Computed values

With HSE, we obtain for substitutional sulfur on the oxygen site (site 4 of 4) in NbVO$_{5}$ (niobium vanadium oxide) (Pnma, orthorhombic) (1 in 20) a unit cell dimension a of 11.79 angstrom, a cell length b of 5.544 angstrom, a unit-cell parameter c of 6.991 angstrom, a mean dopant–nearest-neighbour distance of 2.079 angstrom and a change in average atomic volume of 0.122 %.
With HSE12s, we obtain for a neutral strontium-site vacancy (next to 12 Pt and 4 Sr) in Sr-Pt-Zn compound Sr$_{3}$Pt$_{8}$Zn (Cm, monoclinic) (36-atom cell) a DOS within ~0.4 eV of E$_{F}$ of 0.393 states/eV per atom.